Computed values

* amorphous SiO2 with 4.1 OH per nm², band of the C-H stretch of CH2 bonded to C and N (mixed with the antisymmetric C-H stretch of CH2 bonded to two C; the highest in wavenumber of 3 such; 2 modes per cell) at the reacting site after the step O-H* + SiMe3(NC4H8) → O-SiMe2(NC4H8)* + CH4, 1.5 nm² cell: r2SCAN+rVV10 (remark: such values missed their lab check in r2SCAN+rVV10; one small patch, and a learned potential made the glass; the product may have lower forms) harmonic wavenumber of the band's lowest mode 3068 cm-1, harmonic wavenumber of the band's highest mode 3087 cm-1
* amorphous SrTiO3 network, reaction Ti-O + HF → Ti-F + H-O of one molecule with one Ti-O bond, at one 1.79 Å bond picked for a low transition state, with the attacked Ti bonded to 5 O, and the leaving O to 2 Ti and 1 Sr at angles of 106° and 157° to the bond, before the molecule comes: r2SCAN+rVV10 (remark: a learned potential made the glass) Bader charge of the attacked Ti 2.21 e, Bader charge of the leaving O -1.16 e
* substitutional Cu at the Ti site 0.2 Å below the Si/Ti-terminated Ti5Si3(0001) surface: BEEF-vdW on rescaled rev-vdW-DF2 geometries (remark: the same calculation in rev-vdW-DF2 missed its lab check on pure metals) substitution energy (Cu taken from solid Cu, Ti returned to solid Ti) 0.59 eV, segregation energy (from the like site 5.1 Å deep, negative if this site is favored) -1.28 eV
* Cu(cod) adsorbed on Al/Cu-terminated η2-CuAl(001) (axes b < c < a), cod: 1,5-cyclooctadiene: rev-vdW-DF2 net Bader charge on the adsorbate -1.09 e, work function change on adsorption (one adsorbate per 1.23 nm²) -0.65 eV, highest harmonic wavenumber of the adsorbate 3039 cm-1
* reduced-density amorphous InGaZnO4 (ρ = 5.53 g cm⁻³), O atom (bonded to 2 Ga and 1 Zn; 2.88 Å from the defect) at an O vacancy with one H 2.5 Å away (charge -1; as H on metal; the missing O was bonded to 4 In; the metals nearest to the vacant site are In at 1.9 Å, In at 2.0 Å, In at 2.5 Å, In at 2.7 Å and Ga at 3.6 Å): HSE06 on r2SCAN geometries (remark: such values missed their lab check; a learned potential made the glass; metals trap two of the electrons, and in HSE06 such forms are almost never as stable as charge +1; includes a lasting rearrangement of the glass) quadrupole coupling C_Q of ¹⁷O 5.99 MHz
* amorphous phase of In-Ga-Zn-O with 1:3:6 cation stoichiometry, O atom (bonded to 1 In, 1 Ga and 1 Zn; 3.54 Å from the defect) at interstitial H (charge +1; as a hydroxyl; nearest metals Zn at 2.3 Å, Zn at 2.4 Å, Zn at 2.8 Å, Zn at 2.9 Å and In at 2.9 Å): r2SCAN (remark: not checked against measurements; a learned potential made the glass; without the cell's charged background, about 0.2 eV higher per unit of positive charge; with the core hole its sign may differ) initial-state O 1s binding-energy shift (relative to its element's mean in the defect-free film) 0.07 eV, initial-state O 1s binding-energy shift (relative to the same atom without the defect) 0.03 eV
* stack of HfO2 (monoclinic, (010) orientation) between TiN(001) electrodes with its oxygen content raised by 7.5 atoms/nm², O atom (bonded to 3 Hf at 2.03 to 2.08 Å; 0.2 Å from the defect's centre; 4.2 Å into the monoclinic HfO2(010) from the electrode's outer plane) at an O vacancy (4.1 Å into the monoclinic HfO2(010) from the electrode's outer plane) in a stack: r2SCAN (remark: one small model of the interface; includes a wider rearrangement of the stack; atoms move off their sites; the defect has rebonded away from its first site; a lower structure may be missing) Bader charge of O (ground state) -1.33 e, gain of electrons on the atom with a core hole (in the bands within about 1 eV of the Fermi level) 0.00
* MgZn3Se4 (P-43m), rhodium at the magnesium position (RhMg), an ordered alloy: DD-RSH-CAM distance from the Rh atom to its nearest neighbour, Se (charge +2) 2.36 Å, displacement of the Rh atom from the lattice site (charge +2) 0.11 Å, distance from the Rh atom to its nearest neighbour, Se (charge +1) 2.43 Å, displacement of the Rh atom from the lattice site (charge +1) 0.00 Å, distance from the Rh atom to its nearest neighbour, Se (charge 0) 2.51 Å, displacement of the Rh atom from the lattice site (charge 0) 0.01 Å
* 2H-WSe2 (P63/mmc) substitutionally doped with phosphorus to 6.7×10²⁰ cm⁻³ (2.08% of the selenium sites), bulk layered crystal, periodic array of neutral dopants, at the undoped r2SCAN+rVV10 lattice, no spin-orbit coupling: LAK on r2SCAN+rVV10 geometries (remark: not checked against measurements) energy of the conduction valley at 0.25 of the way from K to H relative to the band edge (undoped host) 0.262 eV, change on doping in the energy of the conduction valley at 0.25 of the way from K to H relative to the band edge -0.022 eV, depth of the valence valley at K below the valence band edge (undoped host) 0.222 eV, change on doping in the depth of the valence valley at K below the valence band edge 0.053 eV
* single Cu-for-Ni substitution 1.4 Å under the terminating Al plane of NiAl(100): BEEF-vdW on rescaled rev-vdW-DF2 geometries (remark: the same calculation in rev-vdW-DF2 missed its lab check on pure metals; the clean slab may be magnetic) substitution energy (Cu taken from solid Cu, Ni returned to ferromagnetic solid Ni) 0.90 eV
* wurtzite AlN (P63mc), vanadium (V, which isn't a vacancy) on Al's site, charge 0, spin 1, about C3v symmetry, nucleus: Al with 4 N at 1.88 to 1.90 Å, 3.05 Å from the atom with the most spin, mean of 3 alike: PBEsol on HSE06 geometries (remark: the isotropic part lacks core polarization) isotropic ²⁷Al hyperfine coupling a 11.2 MHz, axial ²⁷Al hyperfine coupling b (A∥ = a + 2b) 0.79 MHz
* isolated Co adatom on Al(111) whose top layer contains Sn at a fraction of 1/4: PBEsol (remark: not checked against measurements; the adatom is metastable, as it's lower once it enters or rearranges the surface; it may sink or react before it hops; functionals disagree on its spin; the added element's arrangement is assumed) hopping diffusion barrier in the easiest direction 0.723 eV, barrier for exchange with a surface atom 0.309 eV
* Al(C2H5)2(acac) adsorbed on Al/Cu-terminated θ-CuAl2(101), acac: acetylacetonate: optB88-vdW//rev-vdW-DF2 (remark: the same calculation in rev-vdW-DF2 missed its lab check) adsorption energy (negative if bound) -1.39 eV, formation energy (against Al(s), CH4(g), H2O(g) and H2(g)) 4.45 eV
* Zn_W substitutional defect in amorphous Ta40W35Si25, mean over sites: PBEsol on r2SCAN geometries (remark: not checked against measurements; a learned potential made the glass; only 1 site gave a value; sites were chosen for an easy hop of the host's atom) binding energy to a neighbouring W vacancy (positive if they attract) 0.22 eV, barrier to hop into a neighbouring W vacancy 1.93 eV, activation energy of the vacancy hop relative to W's own (barrier difference less binding) -1.02 eV
* rutile GeO2, tungsten at the germanium position (WGe), charge +1, spin 1/2, about D2h symmetry, nucleus: O with 1 W at 1.92 Å and 2 Ge at 1.92 Å, 1.92 Å from the atom with the most spin, mean of 2 alike: HSE06 isotropic ¹⁷O hyperfine coupling a 2.31 MHz, axial ¹⁷O hyperfine coupling b (A∥ = a + 2b) 1.22 MHz, quadrupole coupling eQVzz/h of ¹⁷O 4.85 MHz, field-gradient asymmetry η 0.30, net spin on the atom (in its Voronoi cell) -0.001 electrons, net p spin on the atom (in its PAW sphere) -0.010 electrons
* H2O2 adsorbed on bare Ni(111), coverage 1.20 per nm², intact: r2SCAN+rVV10 (remark: at best metastable, as a reacted form is lower in r2SCAN+rVV10) deformation energy of the surface 0.06 eV, deformation energy of the adsorbate 0.02 eV, interaction energy of the deformed adsorbate and surface -0.80 eV, nonlocal dispersion term of the adsorption energy -0.19 eV, zero-point energy change on adsorption 0.02 eV, highest harmonic wavenumber of the adsorbate 3628 cm-1
* HfZrO4 (Pc), yttrium-hydrogen pair (Y_Hf–H_i), polar orthorhombic phase, Hf and Zr in alternate (001) planes, charge -2: r2SCAN (remark: such values missed their lab check) initial-state O 1s binding-energy shift from the perfect crystal (one atom 1.9 Å from the defect's centre) -0.40 eV, initial-state O 1s binding-energy shift from the perfect crystal (one atom 2.0 Å from the defect's centre) -0.50 eV, initial-state O 1s binding-energy shift from the perfect crystal (one atom 2.3 Å from the defect's centre) -0.38 eV, initial-state O 1s binding-energy shift from the perfect crystal (one atom 2.5 Å from the defect's centre) -0.05 eV, initial-state O 1s binding-energy shift from the perfect crystal (one atom 2.8 Å from the defect's centre) -0.46 eV, initial-state O 1s binding-energy shift from the perfect crystal (one atom 3.1 Å from the defect's centre) -0.16 eV
* bimolecular gas-phase exchange WH2Cl3 + BH3 → WH3Cl2 + BH2Cl: ωB97X-D3(BJ) B-H distance (reacting bond in the second reactant) 1.20 Å, B-H Mayer bond order (reacting bond in the second reactant) 0.98, Hirshfeld charge on the B in the second reactant 0.18 e
* the reaction Rh(acac)(cod)* → Rh(cod)* + acac* on Rh(211) precovered with 5.6 Al per nm², 1.78 nm² cell, acac: acetylacetonate, cod: 1,5-cyclooctadiene: optB88-vdW//rev-vdW-DF2 (remark: the same calculation in rev-vdW-DF2 missed its lab check on clean surfaces' barriers; no saddle was found on the path) energy of the proposed path's top relative to the gas-phase reactant -3.39 eV
* Si(111), with one H on each top Si atom, etch step (*Si)SiI3 + HI(g) → *SiH + SiI4(g) (HI breaking the last Si-Si back bond), 1.15 nm² cell: r2SCAN+rVV10 length of the new Si-H bond in the product 1.49 Å
* Ti2AlC (P63/mmc), Cr migration by the vacancy mechanism, on Al's site, paired with a vacancy of Al: r2SCAN magnetic moment of Cr (at the transition state) 3.56 μB, relaxation volume (at the transition state) 2.5 Å³, shortest Cr-Al distance (at the transition state) 2.85 Å, shortest Cr-Ti distance (at the transition state) 2.86 Å
* Ca-doped wurtzite ZnO with Ca on 25% of cation sites, (0001) film at -3% biaxial strain, one quasi-random Zn36Ca12O48 cell, uniform polarization reversal through the layered hexagonal structure: PBEsol (remark: the same calculation in r2SCAN+rVV10 missed its lab check; real films switch at far lower fields) intrinsic coercive field from the path's steepest slope (forward) 31.7 MV/cm, intrinsic coercive field from the path's steepest slope (backward) 34.3 MV/cm
* 4L GaS (AbbA/BaaB/AbbA/BaaB), sites lettered from the bottom, anions in capitals: rev-vdW-DF2 with spin-orbit coupling (remark: not checked against measurements) valence band maximum relative to the vacuum above (at 0.10 of the way from Γ to K) -5.933 eV, share of the valence band maximum on layer 1 from the bottom 14 %, share of the valence band maximum on layer 2 from the bottom 36 %, share of the valence band maximum on layer 3 from the bottom 36 %, share of the valence band maximum on layer 4 from the bottom 14 %, conduction band minimum relative to the vacuum above (at Γ) -4.169 eV
* extra Fe atom in amorphous fluorosilicate glass (SiOF) with 7% F, charge +2, mean over cells' lowest sites: r2SCAN (remark: this method missed its lab check; the glass is a bond-switching model) distance from Fe to its nearest atom 2.01 Å